r2SCAN run on LiBiSe2 (space group R-3m) finished: r2SCAN electronic dielectric constant = 10.59